gaseous OsF5⁻, quintet, anion of: osmium pentafluoride / ωB97X-D3(BJ) / Os Hirshfeld charge: 0.54 e / minimum Hirshfeld atomic charge q(F): -0.37 e / max. Hirshfeld charge on one F atom: -0.29 e / Hirshfeld spin population on the Os atom: 3.10 / minimum Hirshfeld atomic spin population ρs(F): 0.15 / highest F Hirshfeld spin population: 0.29
gaseous OsO2Cl2⁺, doublet, cation of: dichlorodioxoosmium / ωB97X-D3(BJ) / Os Hirshfeld charge: 0.88 e / Hirshfeld charge on each O atom: -0.08 e / Hirshfeld charge on each Cl atom: 0.14 e / Hirshfeld spin population on the Os atom: 0.53 / Hirshfeld spin population on each O atom: 0.07 / Hirshfeld spin population on each Cl atom: 0.16
gaseous OsS3⁻, doublet, anion of: osmium trisulfide / ωB97X-D3(BJ) / Os Hirshfeld charge: 0.01 e / minimum Hirshfeld atomic charge q(S): -0.36 e / max. Hirshfeld charge on one S atom: -0.29 e / Hirshfeld spin population on the Os atom: 0.49 / minimum Hirshfeld atomic spin population ρs(S): -0.11 / highest S Hirshfeld spin population: 0.31
gaseous OsF⁺, quintet, cation of: osmium monofluoride / ωB97X-D3(BJ) / Os Hirshfeld charge: 1.07 e / F Hirshfeld charge: -0.07 e / Hirshfeld spin population on the Os atom: 3.73 / Hirshfeld spin population on the F atom: 0.27
gaseous OsCl, name: osmium monochloride / ωB97X-D3(BJ) / Os Hirshfeld charge: 0.12 e / Cl Hirshfeld charge: -0.12 e / Hirshfeld spin population on the Os atom: 2.79 / Hirshfeld spin population on the Cl atom: 0.21
gaseous OsO3F, name: fluorotrioxoosmium / ωB97X-D3(BJ) / Os Hirshfeld charge: 0.89 e / minimum Hirshfeld atomic charge q(O): -0.24 e / max. Hirshfeld charge on one O atom: -0.23 e / F Hirshfeld charge: -0.19 e / Hirshfeld spin population on the Os atom: 0.49 / minimum Hirshfeld atomic spin population ρs(O): 0.01
gaseous OsBr, name: osmium monobromide / ωB97X-D3(BJ) / Os Hirshfeld charge: 0.11 e / Br Hirshfeld charge: -0.11 e / Hirshfeld spin population on the Os atom: 2.79 / Hirshfeld spin population on the Br atom: 0.21
gaseous OsO, name: osmium monoxide / ωB97X-D3(BJ) (remark: a ground state's spin is unsure; lacks the spin-orbit correction) / Os Hirshfeld charge: 0.17 e / O Hirshfeld charge: -0.17 e
gaseous OsS3⁺, doublet, cation of: osmium trisulfide / ωB97X-D3(BJ) / Os Hirshfeld charge: 0.46 e / Hirshfeld charge on each S atom: 0.18 e / Hirshfeld spin population on the Os atom: 0.54 / Hirshfeld spin population on each S atom: 0.15
gaseous OsO2F2⁻, doublet, anion of: difluorodioxoosmium / ωB97X-D3(BJ) / Os Hirshfeld charge: 0.41 e / Hirshfeld charge on each O atom: -0.35 e / Hirshfeld charge on each F atom: -0.35 e / Hirshfeld spin population on the Os atom: 0.65 / Hirshfeld spin population on each O atom: 0.12 / Hirshfeld spin population on each F atom: 0.05
gaseous OsO3F2⁺, doublet, cation of: difluorotrioxoosmium / ωB97X-D3(BJ) / Os Hirshfeld charge: 1.13 e / minimum Hirshfeld atomic charge q(O): -0.01 e / max. Hirshfeld charge on one O atom: 0.03 e / minimum Hirshfeld atomic charge q(F): -0.09 e / max. Hirshfeld charge on one F atom: -0.07 e / Hirshfeld spin population on the Os atom: -0.23
gaseous OsCl3, name: osmium trichloride / ωB97X-D3(BJ) / Os Hirshfeld charge: 0.32 e / minimum Hirshfeld atomic charge q(Cl): -0.13 e / max. Hirshfeld charge on one Cl atom: -0.05 e / Hirshfeld spin population on the Os atom: 2.29 / minimum Hirshfeld atomic spin population ρs(Cl): 0.23 / highest Cl Hirshfeld spin population: 0.24
gaseous OsMe4, name: tetramethylosmium / ωB97X-D3(BJ) / Os Hirshfeld charge: 0.37 e / Hirshfeld charge on each CH3 ligand: -0.09 e
gaseous OsF5, name: osmium pentafluoride / ωB97X-D3(BJ) / Os Hirshfeld charge: 0.88 e / minimum Hirshfeld atomic charge q(F): -0.20 e / max. Hirshfeld charge on one F atom: -0.10 e / Hirshfeld spin population on the Os atom: 2.13 / minimum Hirshfeld atomic spin population ρs(F): 0.15 / highest F Hirshfeld spin population: 0.18
gaseous OsH2, name: osmium dihydride / ωB97X-D3(BJ) / Os Hirshfeld charge: 0.15 e / Hirshfeld charge on each H atom: -0.07 e / Hirshfeld spin population on the Os atom: 2.01 / Hirshfeld spin population on each H atom: -0.01
gaseous OsH3, name: osmium trihydride / ωB97X-D3(BJ) / Os Hirshfeld charge: 0.19 e / Hirshfeld charge on each H atom: -0.06 e / Hirshfeld spin population on the Os atom: 1.00 / Hirshfeld spin population on each H atom: 0.00